Simulation summary

| formula | symmetry | method | result |
|---|---|---|---|
| rhombohedral TlSiP | R3m | PET-OMAD-S (machine-learned potential) | shear modulus (Hill average) 29.13 GPa; Young's modulus (Hill average) 75.42 GPa; elastic constant C11 97.94 GPa; elastic constant C12 43.09 GPa; elastic constant C13 35.77 GPa; elastic constant C33 126.8 GPa |
| monoclinic Cu<sub>2</sub>B<sub>2</sub>Te<sub>3</sub>S | C2 | PET-OMat-S (machine-learned potential) | shear modulus (Hill average) 43.31 GPa; Young's modulus (Hill average) 109.3 GPa; Poisson's ratio (Hill average) 0.262; longitudinal speed of sound in a polycrystal 4.760 km/s; transverse speed of sound in a polycrystal 2.704 km/s; elastic Debye temperature 331.1 K |
| tetragonal ordered RhGa<sub>0.25</sub>Al<sub>0.75</sub> | P4/mmm | MACE-MPA-0 (machine-learned potential) | shear modulus (Hill average) 94.07 GPa; Young's modulus (Hill average) 244.1 GPa; elastic constant C11 334.5 GPa; elastic constant C12 117.6 GPa; elastic constant C13 150.2 GPa; elastic constant C33 302.7 GPa |
| tetragonal ZnLiKTe<sub>2</sub> | I-4m2 | PBEsol | shear modulus (Hill average) 11.55 GPa; Young's modulus (Hill average) 29.93 GPa; elastic constant C11 58.11 GPa; elastic constant C12 7.66 GPa; elastic constant C13 12.44 GPa |
| cubic GaTi<sub>3</sub>B | Pm-3m | HSE12 | shear modulus (Hill average) 119.6 GPa; Young's modulus (Hill average) 283.4 GPa; elastic constant C11 368.3 GPa; elastic constant C12 40.72 GPa; elastic constant C44 96.69 GPa; Poisson's ratio (Hill average) 0.185 |
| orthorhombic In<sub>3</sub>Al<sub>2</sub>As<sub>2</sub>Bi<sub>3</sub> | Imm2 | PBEsol | shear modulus (Hill average) 20.15 GPa; Young's modulus (Hill average) 52.68 GPa; Poisson's ratio (Hill average) 0.307; longitudinal speed of sound in a polycrystal 3.415 km/s; transverse speed of sound in a polycrystal 1.801 km/s; elastic Debye temperature 190.0 K |
| tetragonal ordered Mg<sub>0.5</sub>Hg<sub>0.5</sub>S | I4<sub>1</sub>/amd | MACE-MPA-0 (machine-learned potential) | shear modulus (Hill average) 25.71 GPa; Young's modulus (Hill average) 67.66 GPa; elastic constant C11 114.6 GPa; elastic constant C12 58.41 GPa; elastic constant C13 42.36 GPa; elastic constant C33 65.83 GPa |
| orthorhombic TaAgTe<sub>3</sub> | Cmcm | PET-OMat-S (machine-learned potential) | shear modulus (Hill average) 21.97 GPa; Young's modulus (Hill average) 57.34 GPa; Poisson's ratio (Hill average) 0.305; longitudinal speed of sound in a polycrystal 3.048 km/s; transverse speed of sound in a polycrystal 1.615 km/s; elastic Debye temperature 180.3 K |
| triclinic H<sub>2</sub>InIBr<sub>4</sub> | P1 | MACE-MPA-0+D3(BJ) (machine-learned potential) | shear modulus (Hill average) 4.92 GPa; Young's modulus (Hill average) 12.14 GPa; highest zone-centre vibration of the computed cell 1856 cm⁻¹; energy of mixing from H2InI5 and H2InBr5 in the P1 structure 7.466 meV/atom; Poisson's ratio (Hill average) 0.233 |
| tetragonal ordered Cd<sub>0.8</sub>Zn<sub>0.2</sub>Se | I-4m2 | PET-OMAD-S (machine-learned potential) | shear modulus (Hill average) 16.75 GPa; Young's modulus (Hill average) 45.49 GPa; elastic constant C11 80.10 GPa; elastic constant C12 31.82 GPa; elastic constant C13 47.23 GPa; elastic constant C33 67.86 GPa |
| Zn3STe2 | Imm2 | PBEsol | shear modulus (Hill average) 26.99 GPa; Young's modulus (Hill average) 70.00 GPa; Poisson's ratio (Hill average) 0.297; longitudinal speed of sound in a polycrystal 4.154 km/s; transverse speed of sound in a polycrystal 2.233 km/s |
| Al3GaP2As2 | Pmm2 | PET-OMAD-S (machine-learned potential) | shear modulus (Hill average) 39.22 GPa; Young's modulus (Hill average) 99.97 GPa; Poisson's ratio (Hill average) 0.275; Vickers hardness (empirical estimate) 5.922 GPa; longitudinal speed of sound in a polycrystal 6.014 km/s; transverse speed of sound in a polycrystal 3.353 km/s |
| triclinic ZrNa<sub>2</sub>Li<sub>2</sub>S<sub>3</sub>Se | P1 | PET-OMat-S (machine-learned potential) | shear modulus (Hill average) 8.34 GPa; Young's modulus (Hill average) 20.35 GPa; Poisson's ratio (Hill average) 0.220; longitudinal speed of sound in a polycrystal 3.242 km/s; transverse speed of sound in a polycrystal 1.943 km/s; elastic Debye temperature 212.7 K |
| hexagonal Hf<sub>4</sub>AsC<sub>2</sub>S | P-6m2 | MACE-MPA-0 (machine-learned potential) | shear modulus (Hill average) 101.4 GPa; Young's modulus (Hill average) 254.2 GPa; elastic constant C11 304.1 GPa; elastic constant C12 103.9 GPa; elastic constant C13 114.1 GPa; elastic constant C33 275.3 GPa |
| orthorhombic Cu<sub>2</sub>SiS<sub>2</sub>Se | Imm2 | PBEsol | shear modulus (Hill average) 35.65 GPa; Young's modulus (Hill average) 94.09 GPa; Poisson's ratio (Hill average) 0.320; longitudinal speed of sound in a polycrystal 5.436 km/s; transverse speed of sound in a polycrystal 2.798 km/s |
| tetragonal Co<sub>2</sub>ZrHfAs<sub>2</sub> | P-4m2 | PET-OMat-S (machine-learned potential) | shear modulus (Hill average) 81.94 GPa; Young's modulus (Hill average) 206.8 GPa; elastic constant C11 253.1 GPa; elastic constant C12 94.45 GPa; elastic constant C13 86.97 GPa; elastic constant C33 260.2 GPa |